Computed values

rock salt LiI by BLYP (remark: negative for an imaginary frequency, though too near zero to be told from a real one) => frequency of the q = 0 transverse optical mode -29.4 cm-1 [measured: zone-centre TO phonon 144 cm⁻¹ (NaCl structure)]